Calculated properties

According to Boltzmann equation in PET-OMat, on a structure that the potential relaxed and DFT didn't, Y3In in P63/mmc, no. 194 (temperature: 300) (remark: without scattering by electrons or spins; metallic, and in good metals electrons carry most of the heat; the lattice part leaves out scattering by electrons, so may be too high) has a BTE-calculated LTC along the b axis at 300 K using a machine-learning force field (MLFF) of 1.12 W/mK and a MLIP-based BTE lattice thermal conductivity along c at 300 K of 1.53 W/mK. At the Boltzmann equation in PET-MAD, on a structure that the potential relaxed and DFT didn't level, Sc3Zr2N4 in R-3m, no. 166 (temperature: 300) (remark: without scattering by electrons; metallic, and in good metals electrons carry most of the heat; the lattice part leaves out scattering by electrons, so may be too high) shows a BTE-calculated LTC along the b axis at 300 K using a machine-learning force field (MLFF) of 26.61 W/mK and a MLIP-based BTE lattice thermal conductivity along c at 300 K of 10.57 W/mK.